We ran DFT (r2SCAN) on Mg9Sr3Zn2 (Immm, no. 71) and found that its V/N is 27.6 Å³ per atom.